{"formula": "CaZnP", "sg": "No. 12", "xc": "GGA-PBEsol", "B_0 [GPa]": 63}
{"formula": "MgAs₂", "sg": "No. 98", "xc": "MACE-MPA-0 (machine-learned potential)", "volume [Å^3/atom]": 24.6}
{"formula": "LaPdGe₂Si", "sg": "No. 107", "xc": "HSE06", "remark": "doubtful: it includes the strain energy of another functional's geometry", "ΔE_f [eV atom⁻¹]": -0.78}
{"formula": "Pd2AgZn", "sg": "P4/mmm", "xc": "r²SCAN", "volume [Å^3/atom]": 15.0}
{"formula": "WNbSe₂S₂", "sg": "No. 156", "case": "4/4 superlattice", "xc": "LDA", "electronic density of states near the Fermi level (within about 0.4 eV) [states/eV per atom]": 0.424}
{"formula": "NbMoB4", "sg": "P6/mmm", "case": "1 + 1 superlattice", "xc": "GGA-PBEsol", "calculated energy band gap [eV]": 0.00}
{"formula": "LaScPd₂InGa", "sg": "No. 10", "case": "1/1 superlattice", "xc": "GGA-PBEsol", "volume [Å^3/atom]": 20.5}
{"formula": "Hf₂RuRh", "sg": "No. 123", "case": "1/1 superlattice", "xc": "PET-OMat-S (machine-learned potential)", "volume [Å^3/atom]": 17.2}